Computed values

hydroxylated (101) face of α-cristobalite SiO2 with 4.9 OH nm⁻² present as single silanols, band of the O-H stretch of weakly hydrogen-bonded OH bonded to Si (the higher in wavenumber of 2 such; 2 modes per cell) at the reacting site before the step Zr-O-H* + HfCl4 → Zr-O-HfCl3* + HCl (earlier: ZrCl4 binds at O-H and loses Cl as HCl, then H2O replaces the grafted group's Cl with OH, releasing HCl (three times)), computational cell 1.6 nm² in area by r2SCAN+rVV10 (remark: such values missed their lab check in r2SCAN+rVV10; rough for a hydrogen-bonded group) -> anharmonic wavenumber (Morse estimate) 3570 cm-1